Simulation summary

Q: What does r2SCAN give for the titanium nickel germanide TiNiGe₂ [P4/nmm, no. 129]?
A: The reflectance at 450 nm is 53 %, the reflectance at 550 nm is 57 %, the reflectance at 633 nm is 53 % and the reflectance at 650 nm is 53 %.

Task: estimate the r2SCAN result for the silver bismuth sulfide Ag₃Bi₄S₈ [C2/m, no. 12].
Answer: mean net atomic charge of Ag from Bader analysis 0.51 e, mean net atomic charge of Bi from Bader analysis 1.36 e and mean net atomic charge of S from Bader analysis -0.87 e

Q: What does r2SCAN+rVV10 give for K2UTe3 [C2/m]?
A: The Bader volume averaged over K sites is 22.4 Å^3, the Bader volume averaged over U sites is 23.4 Å^3 and the Bader volume averaged over Te sites is 51.9 Å^3.

Q: What does r2SCAN give for intermetallic Gd₃Tl₅ [Cmcm, no. 63]?
A: The heat of formation is -0.40 eV/atom.

Task: estimate the r2SCAN+rVV10 result for C₁₂H₁₄CoLiN₁₀O₂ [C2/c, no. 15].
Answer: cobalt 3d occupation number per atom 7.6, occupied Co 3d band center relative to the valence band maximum -1.71 eV, carbon 2p occupation number per atom 2.6, occupied C 2p band center relative to the valence band maximum -3.76 eV, oxygen 2p occupation number per atom 5.1 and occupied O 2p band center relative to the valence band maximum -3.32 eV

Task: estimate the r2SCAN+rVV10 shifted to the HSE06 gap result for Bi3InS6 [Cmc21].
Answer: refractive index n (λ → ∞) 3.27, optical dielectric constant 10.7, refractive index at a wavelength of 589 nm 3.98, birefringence in the long-wavelength limit 0.073, birefringence Δn at 589 nm 0.128 and direct absorption onset at α = 1 μm⁻¹ 2.24 eV

Task: estimate the r2SCAN result for Cu2HfSeS2 [C2/m].
Answer: ΔE(VB1–VB2) 0.25 eV

Task: estimate the r2SCAN+rVV10 result for C28H26Mn2N4O10 [P-1].
Answer: effective valence band density of states (300 K) 6.2e+20 per cm³, valence-band separation E_v1 − E_v2 within the VBM spin channel 0.00 eV and magnitude of the VBM offset between spin channels 1.88 eV

Q: What does r2SCAN+rVV10 give for C₈H₉CuN₅O₃S [P-1, no. 2]?
A: The volume is 10.0 Å³ per atom.

Task: estimate the r2SCAN+U+rVV10 result for the lead manganese bromide Pb₂MnBr₆ [C2/m, no. 12].
Answer: magnitude of the spin contribution to the manganese magnetic moment in the presence of SOC 4.57 μB

Task: estimate the r2SCAN result for intermetallic Cu₄Ag [P4/nmm, no. 129].
Answer: real part ε_1 of the complex permittivity for 633 nm light -12 and absorptive part ε_2 of the complex permittivity for 633 nm light 6.9

Q: What does r2SCAN give for the titanium nitride Ti₄N [Pm-3m, no. 221]?
A: The Bader volume averaged over Ti sites is 15.0 Å^3 and the Bader volume averaged over N sites is 12.0 Å^3.